DFT results

crystal & system & method & remark & result \\
\hline
uncovered (110) face of molybdenum & surface Mo atom (bonded to 10 Mo, and to Si and Cl of the adsorbate; 0.1 Å above the adsorbate-free surface's top heavy atom; one of 3 alike) beside reacted SiHCl3 (split into SiH (on Mo) and 3 × Cl (on Mo)), coverage 0.89 per nm² & PBEsol ΔSCF on r2SCAN+rVV10 geometries & its lab check passed, but had no case like this; other products may be lower & Mo 3d5/2 core-level binding energy (CLBE, Fermi-level reference, aligned to one measured peak) 227.77 eV; ΔBE(Mo 3d5/2) vs. the substrate peak -0.13 eV \\
bare hexagonal La2O3(0001) & Mo atom (in ClMoO2; bonded to 2 O and Cl, and to 2 O of the surface) of the adsorbed product of the step MoO2Cl2 → MoO2Cl* + Cl*, coverage 0.83 per nm² & r2SCAN ΔSCF on r2SCAN+rVV10 geometries & its lab check passed, but had no case like this; its calibration, in a metal, may not carry over; the product may have lower forms; a little less sure, as it converged slowly; functionals disagree widely; less sure for a transition metal in a compound & Mo 3d5/2 core-level binding energy (CLBE, from the surface's pre-adsorption vacuum level, aligned to one measured peak) 236.16 eV \\
(101)-oriented α-cristobalite SiO$_{2}$ with a single-silanol surface concentration of 4.9 × 10¹⁴ cm⁻² & Mo atom (in Cl3MoO; bonded to O and 3 Cl, and to O of the surface) of the adsorbed product of the step O-H* + MoOCl4 → O-MoOCl3* + HCl, coverage 0.61 per nm² & r2SCAN ΔSCF on r2SCAN+rVV10 geometries & its lab check passed, but had no case like this; its calibration, in a metal, may not carry over; the product may have lower forms; less sure, as electrons probably drifted into a level that the hole pulls down; functionals disagree widely; less sure for a transition metal in a compound & Mo 3d5/2 core-level binding energy (CLBE, from the surface's pre-adsorption vacuum level, aligned to one measured peak) 239.58 eV \\
OH-terminated amorphous InGaZnO$_{4}$ (6.9 OH nm⁻²) & Mo atom (in F6Mo; bonded to 6 F, and to O of the surface) of reacted MoF6 (turned into F6MoO (with O from the slab, on In and Zn)), coverage 0.86 per nm² & HSE06 ΔSCF on r2SCAN+rVV10 geometries & its lab check passed, but had no case like this; one small patch, and a learned potential made the glass; the surface is metastable, as it has a lower form; its calibration, in a metal, may not carry over; other products may be lower; less sure, as electrons probably drifted into a level that the hole pulls down; functionals disagree widely; less sure for a transition metal in a compound & Mo 3d5/2 core-level binding energy (CLBE, from the surface's pre-adsorption vacuum level, aligned to one measured peak) 240.08 eV \\
AlN (10$\bar{1}$0) face with all top aluminum sites singly occupied by NH$_{2}$ and all top nitrogen sites singly occupied by hydrogen & Mo atom (in ClMoO2; bonded to 2 O and Cl, and to 2 N of the surface) of the adsorbed product of the step N-H* + MoO2Cl2 → N-MoO2Cl* + HCl, coverage 1.08 per nm² & HSE06 ΔSCF on r2SCAN+rVV10 geometries & its lab check passed, but had no case like this; its calibration, in a metal, may not carry over; the product may have lower forms; less sure, as electrons probably drifted into a level that the hole pulls down; functionals disagree widely; less sure for a transition metal in a compound & Mo 3d5/2 core-level binding energy (CLBE, from the surface's pre-adsorption vacuum level, aligned to one measured peak) 236.49 eV \\
bare MgO(100) & Mo atom (bonded to 2 O and 2 Cl, and to O of the surface) of intact adsorbed MoO2Cl2, coverage 0.71 per nm² & r2SCAN ΔSCF on r2SCAN+rVV10 geometries & its lab check passed, but had no case like this; its calibration, in a metal, may not carry over; a bond of the surface opens; less sure, as electrons probably drifted into a level that the hole pulls down; functionals disagree widely; less sure for a transition metal in a compound & Mo 3d5/2 core-level binding energy (CLBE, from the surface's pre-adsorption vacuum level, aligned to one measured peak) 236.75 eV \\
uncovered (0001) face of cobalt & Mo atom (in C5MoO5; bonded to 5 C and O, and to 2 Co of the surface) of reacted Mo(CO)6 (split into C5MoO5 (on Co) and CO (on Co)), coverage 1.19 per nm² & r2SCAN ΔSCF on r2SCAN+rVV10 geometries & its lab check passed, but had no case like this; its calibration, in a metal, may not carry over; other products may be lower; less sure for a transition metal in a compound & Mo 3d5/2 core-level binding energy (CLBE, Fermi-level reference, aligned to one measured peak) 227.84 eV \\
monoclinic HfO2(010) between Mo(110) electrodes & Mo atom (bonded to 9 Mo at 2.57 to 3.19 Å and 1 Hf at 3.32 Å; in the electrode's outer plane) in a stack & r2SCAN ΔSCF & atoms' shifts narrowly missed their lab check; one small model of the interface & Mo 3d5/2 core-electron binding energy (CEBE) from the Fermi level, with one-line calibration to experiment 227.83 eV; Mo 3d core-level shift relative to the mean binding energy inside the electrode -0.31 eV \\
uncovered (111) face of aluminum & Mo atom (in Cl3MoO; bonded to O and 3 Cl, and to 3 Al of the surface) of the adsorbed product of the step MoOCl4 → MoOCl3* + Cl*, coverage 0.91 per nm² & PBEsol ΔSCF on r2SCAN+rVV10 geometries & its lab check passed, but had no case like this; its calibration, in a metal, may not carry over; the product may have lower forms; less sure for a transition metal in a compound & Mo 3d5/2 core-level binding energy (CLBE, Fermi-level reference, aligned to one measured peak) 228.65 eV \\
OH-terminated amorphous Al$_{2}$O$_{3}$ (7.2 OH nm⁻²) & Mo atom (in C8H25MoN4; bonded to 4 N, and to O of the surface) of reacted Mo(NMe2)4 (turned into C8H25MoN4 (with H from the slab, on O)), coverage 0.90 per nm² & r2SCAN ΔSCF on r2SCAN+rVV10 geometries & its lab check passed, but had no case like this; one small patch, and a learned potential made the glass; the surface is metastable, as it has a lower form; its calibration, in a metal, may not carry over; other products may be lower; less sure for a transition metal in a compound & Mo 3d5/2 core-level binding energy (CLBE, from the surface's pre-adsorption vacuum level, aligned to one measured peak) 234.59 eV \\
Mo(110)–amorphous SiO$_{2}$–Mo(110) junction with O added at an areal density of 1.8 nm⁻² & Mo atom (bonded to 2 O at 2.10 to 2.48 Å and 7 Mo at 2.67 to 3.19 Å; in the electrode's outer plane) in a stack & PBEsol ΔSCF on r2SCAN geometries & atoms' shifts narrowly missed their lab check; one small model of the interface; the stack has a lower, rebuilt form & Mo 3d5/2 core-electron binding energy (CEBE) from the Fermi level, with one-line calibration to experiment 228.39 eV; Mo 3d core-level shift relative to the mean binding energy inside the electrode 0.27 eV; initial-state contribution to the Mo 3d core-level shift relative to the mean line inside the electrode 0.41 eV; Mo 3d ΔBE (screening contribution, vs. electrode-interior average) -0.14 eV \\
uncovered (111) face of rhodium & Mo atom (bonded to 2 O and 2 Cl, and to Rh of the surface) of intact adsorbed MoO2Cl2, coverage 1.01 per nm² & PBEsol ΔSCF on r2SCAN+rVV10 geometries & its lab check passed, but had no case like this; its calibration, in a metal, may not carry over; at best metastable, as a reacted form is lower; less sure for a transition metal in a compound & Mo 3d5/2 core-level binding energy (CLBE, Fermi-level reference, aligned to one measured peak) 229.45 eV \\
pristine TiN(100) & Mo atom (in MoO2; bonded to 2 O, and to N of the surface) of the adsorbed product of the step MoO2Cl* → MoO2* + Cl* (earlier: MoO2Cl2 dissociates at its bond to Cl), coverage 0.86 per nm² & PBEsol ΔSCF on r2SCAN+rVV10 geometries & its lab check passed, but had no case like this; its calibration, in a metal, may not carry over; the product may have lower forms; less sure for a transition metal in a compound & Mo 3d5/2 core-level binding energy (CLBE, Fermi-level reference, aligned to one measured peak) 228.52 eV \\
gaseous bis(benzene)molybdenum (Mo(C6H6)2) & Mo atom (bonded to 12 C), isolated molecule & RPBE ΔSCF on r2SCAN+rVV10 geometries & its lab check passed, but lacked some of these elements; its calibration, in a metal, may not carry over; less sure for a transition metal in a compound & Mo 3d5/2 ionization potential (IP, relative to vacuum, aligned to one experimental line) 232.45 eV \\